Computed values

the β-(In0.125Ga0.875)2O3/β-(In0.25Ga0.75)2O3 heterojunction on a (−201) β-(In0.25Ga0.75)2O3 substrate was studied in a dielectric-dependent hybrid + SOC, where its conduction band discontinuity ΔEc (positive if higher in the second layer) equals 0.019 eV, its computed Eg(first layer) equals 4.521 eV and its computed Eg(second layer) equals 4.421 eV.
Within r²SCAN with hybrid band edges, the Al2Ca2O5–Si interface (remark: a learned potential made the glass; this method failed its lab check) is found to have a conduction-band offset ΔEc (insulator relative to the semiconductor) of 1.663 eV and a valence-band offset ΔEv (hole barrier) of 3.57 eV.
Within r²SCAN, Ge(111) covered by HfMo2 is found to have an interfacial energy γ of 0.38 J/m².
I41/amd HfSiO4(101) on phosphorene was studied in r²SCAN+rVV10 (remark: this method missed its lab check), where its film material's bulk k-value (static, out-of-plane) equals 11.4 and its optical permittivity ε_opt of the film material (bulk crystal, along the film normal) equals 3.77.
ErPt3 on 3C-SiC(001) was studied in r²SCAN with HSE06 band edges (remark: this method failed its lab check; 4f levels left out), where its Ec − EF at the interface equals 0.67 eV and its EF − Ev at the interface equals 1.55 eV.
P in place of Si at the interface of Er3Si5(11-21) on Si(001) (1.69×10¹⁴ per cm²) was studied in HSE (remark: the reference site may not be converged; a lone dopant may differ; an idealized interface; the same calculation in r2SCAN failed its lab check), where its segregation energy from bulk Si equals -1.39 eV, its energy of segregation to the interface from within Er3Si5 equals -0.57 eV and its dopant energy difference (Er3Si5 interior minus Si interior) equals -0.83 eV.
Within r²SCAN+rVV10 with HSE06 band edges, Cr(110) on a Pb-terminated PbTiO3(100) substrate (remark: the interface didn't stay intact) is found to have an Ec − EF at the interface of 0.49 eV.
Within r²SCAN, crystalline Ni3Ti on amorphous HfO2 (remark: a learned potential made the glass) is found to have a vacuum work function of the separated metal slab of 4.146 eV and an unrelaxed Wad of 3.283 J/m².